Simulation summary

| crystal | system | theory | ²⁷Al C<sub>Q</sub> [MHz] | atomic spin population (Voronoi partitioning) [electrons] |
|---|---|---|---|---|
| AlN | titanium–hydrogen complex (Ti<sub>Al</sub>–H<sub>i</sub>), charge -1, spin 1/2, about Cs symmetry, nucleus: Al with 4 N at 1.86 to 1.90 Å, 3.13 Å from the atom with the most spin | PBEsol on HSE06 geometries | -1.43 | 0.009 |